{"formula": "CH2NH2(ads) → CH2NH(ads) + H(ads) on the Mo(321) surface", "xc": "optB88-vdW//rev-vdW-DF2", "remark": "not checked against measurements", "ΔE_rxn (species adsorbed separately) [eV]": -0.73}
{"formula": "the reaction CH2CCHCC* → CHCCHCC* + H* on Al/Rh-terminated RhAl(110)", "xc": "optB88-vdW//rev-vdW-DF2", "remark": "not checked against measurements", "ΔE_rxn (species adsorbed separately) [eV]": 0.11}
{"formula": "conversion of adsorbed CH2NC and adsorbed oxygen into adsorbed CHNC and adsorbed OH on Ru(0001)", "xc": "r2SCAN+rVV10//rev-vdW-DF2", "remark": "not checked against measurements", "ΔE_rxn (species adsorbed separately) [eV]": 0.54}
{"formula": "Ge-terminated Si(001)-(2×1), clean apart from the reaction site, with Ge as the top atomic layer", "case": "reaction C(CH3)3* → H* + CH2C(CH3)2(g) (β-hydride elimination; the group's β H atom goes to a surface Ge atom that is two bonds from its site) at the two atoms of one dimer (Ge-C(CH3)3 and Ge-H), lateral cell area of 2.36 nm²", "xc": "r2SCAN+rVV10", "remark": "not checked against measurements; a state with two lone dangling bonds may have a lower, spin-polarized form; its electronic state is in doubt", "ΔE_rxn (separated products) [eV]": 1.85, "desorption energy of the gas-phase product [eV]": 1.02}
{"formula": "the reaction CNH* → CN* + H* on N-terminated ε-TaN(10-11)", "xc": "optB88-vdW//rev-vdW-DF2", "remark": "not checked against measurements", "ΔE_rxn (species adsorbed separately) [eV]": -0.75}
{"formula": "Mo(NH2)F2* dissociation to Mo(NH2)F* and F* on the Mo/N termination of β-Mo2N(001)", "xc": "RPBE//rev-vdW-DF2", "remark": "this method puts whole depositions too far uphill", "ΔE_rxn (species adsorbed separately) [eV]": 0.02}
{"formula": "methyl-terminated amorphous SiO2 with residual OH (2.8 Si-CH3 and 1.4 OH per nm²), a model of SiOCH", "case": "reaction AsH3 → AsH2* + H* (with the H going to the surface's O, opening one of the surface's Si-O bonds), slab cell with a surface area of 1.45 nm²", "xc": "r2SCAN+rVV10", "remark": "not checked against measurements; one patch of a glass that a learned potential made; the slab may have a lower form", "final-state energy with products adsorbed, relative to reactants at infinite separation [eV]": 1.37}
{"formula": "dissociation of adsorbed Al(C2H5)(CH3) into adsorbed Al(CH3) and C2H5 on the Al-terminated Al3Ta(110) surface", "xc": "rev-vdW-DF2", "remark": "this method puts whole depositions too far uphill", "ΔE_rxn (species adsorbed separately) [eV]": 0.24}